{"compound": "monoclinic Sc2AlN3", "space_group": "C2/c, no. 15", "method": "PBEsol", "enthalpy of formation [eV atom⁻¹]": -1.8}